HSE06 on r²SCAN geometries run on amorphous ternary oxide containing indium and gallium in a mole ratio of 2 to 1, In atom (neighbours O at 2.14, 2.15, 2.17, 2.19 and 2.21 Å; nearest metal Ga at 3.31 Å; 4.74 Å from the defect) at an O vacancy (charge +1; the missing O was bonded to 3 In; nearest metals In at 1.9 Å, In at 2.1 Å, In at 2.3 Å, In at 3.4 Å and In at 3.4 Å) (remark: not checked against measurements; a learned potential made the glass; this method's Ga and In couplings were 30 to 70% too small in two measured radicals; the isotropic part lacks core polarization; this form is never the stable one in HSE06) finished: isotropic ¹¹⁵In hyperfine coupling = 150 MHz, principal ¹¹⁵In hyperfine value (smallest in size) = 146 MHz, principal ¹¹⁵In hyperfine value (middle in size) = 146 MHz, principal ¹¹⁵In hyperfine value (largest in size) = 157 MHz
LAK on r²SCAN geometries run on a-In–Ga–Zn–O with cation ratio In:Ga:Zn = 3:1:1, In atom (neighbours O at 2.08, 2.10, 2.11, 2.16, 2.29 and 2.58 Å; nearest metal Zn at 2.92 Å; 4.84 Å from the defect) at an O vacancy (charge +1; the missing O was bonded to 3 In; nearest metals In at 1.9 Å, In at 2.1 Å, In at 2.7 Å, Zn at 3.2 Å and In at 3.6 Å) (remark: not checked against measurements; a learned potential made the glass; the isotropic part lacks core polarization; this form is never the stable one in HSE06) finished: isotropic ¹¹⁵In hyperfine coupling = 31.0 MHz, principal ¹¹⁵In hyperfine value (smallest in size) = 28.9 MHz, principal ¹¹⁵In hyperfine value (middle in size) = 29.1 MHz, principal ¹¹⁵In hyperfine value (largest in size) = 35.1 MHz